Simulation summary

Task: estimate the r2SCAN result for GeSi (space group P$\bar{6}$m2).
Answer: cell parameter a 3.904 Å and c lattice constant 19.36 Å

Q: What does PBEsol give for Fe$_5$Si (space group P4/mmm)?
A: The cell parameter a is 2.788 Å and the c lattice constant is 8.246 Å.

Q: What does r2SCAN+D3(BJ) give for HfS$_8$TiZr$_2$ (space group P$\bar{3}$m1)?
A: The cell parameter a is 3.601 Å and the c lattice constant is 23.23 Å.

Task: estimate the PBEsol result for a substitutional Bi impurity at the Sn site (Bi$_{Sn}$) (next to 2 S and 4 Se) in Pb$_4$S$_3$Se$_3$Sn$_2$ (space group P1) (site fraction 1/4).
Answer: cell parameter a 4.244 Å, unit-cell parameter b 7.265 Å, c lattice constant 11.11 Å, mean distance between the dopant and its 6 nearest neighbours 2.932 Å and change in average atomic volume 0.565 %

Task: estimate the r2SCAN result for Ga$_3$InLa$_2$Ni$_4$ (space group P$\bar{4}$m2).
Answer: cell parameter a 4.310 Å and c lattice constant 9.741 Å

Q: What does HSE06 give for a substitutional Pt impurity at the Mg site (Pt$_{Mg}$) (6-fold site) in tetragonal dimagnesium titanate (site fraction 1/8)?
A: The cell parameter a is 5.961 Å, the c lattice constant is 8.614 Å, the mean distance between the dopant and its 6 nearest neighbours is 2.264 Å and the change in average atomic volume is 2.376 %.

Task: estimate the r2SCAN result for a substitutional La impurity at the Y site (La$_{Y}$) (14-fold site) in Pt$_3$RuY$_4$ (space group P4/mmm) (site fraction 1/16).
Answer: cell parameter a 3.458 Å, c lattice constant 13.97 Å, mean distance between the dopant and its 14 nearest neighbours 3.227 Å and change in average atomic volume 0.922 %

Q: What does r2SCAN give for a substitutional Mn impurity at the Ir site (Mn$_{Ir}$) (site 3 of 3) in Ca$_2$Ir$_4$NiP$_3$ (space group P$\bar{4}$m2) (site fraction 1/12)?
A: The cell parameter a is 4.054 Å, the c lattice constant is 9.676 Å, the mean distance between the dopant and its 5 nearest neighbours is 2.318 Å and the change in average atomic volume is -0.133 %.

Task: estimate the r2SCAN result for a substitutional Hf impurity at the Zr site (Hf$_{Zr}$) in Au$_4$Ti$_3$Zr (space group P4mm) (site fraction 1/4).
Answer: cell parameter a 4.784 Å, c lattice constant 6.152 Å, mean distance between the dopant and its 14 nearest neighbours 3.039 Å and change in average atomic volume -0.224 %

Q: What does r2SCAN give for a substitutional Cd impurity at the Hg site (Cd$_{Hg}$) in Hg$_4$SeTe$_4$Zn (space group I$\bar{4}$) (site fraction 1/12)?
A: The cell parameter a is 10.11 Å, the c lattice constant is 6.410 Å, the mean distance between the dopant and its 4 nearest neighbours is 2.795 Å and the change in average atomic volume is -0.055 %.

Q: What does r2SCAN give for Co$_3$FeIr$_4$ (space group C2/m)?
A: The cell parameter a is 5.351 Å, the unit-cell parameter b is 5.353 Å and the c lattice constant is 7.750 Å.

Task: estimate the r2SCAN result for Sb substituting for Pd in Pd (space group Fm-3m) (1 in 27).
Answer: cell parameter a 3.921 Å, mean distance between the dopant and its 12 nearest neighbours 2.776 Å and change in average atomic volume 1.125 %

Task: estimate the r2SCAN result for Cd$_4$STe$_4$Zn (space group Cm).
Answer: cell parameter a 14.81 Å, unit-cell parameter b 4.477 Å and c lattice constant 10.93 Å

Task: estimate the r2SCAN result for Ge$_2$NiSr (space group Cmmm).
Answer: cell parameter a 4.146 Å, unit-cell parameter b 17.25 Å, c lattice constant 4.443 Å, ρ$_{calc}$ 6.095 g cm⁻³, avg. NN distance r$_{NN}$ 2.606 Å and shortest interatomic distance d$_{min}$ 2.362 Å

Task: estimate the r2SCAN result for Au substituting for Rh in Zr6RhSn (space group Pm-3) (1 in 4).
Answer: cell parameter a 5.534 Å, mean distance between the dopant and its 12 nearest neighbours 3.115 Å and change in average atomic volume 0.620 %

Task: estimate the PBEsol result for AuCuIn$_2$Sn$_4$ (space group P3m1).
Answer: cell parameter a 4.310 Å and c lattice constant 12.06 Å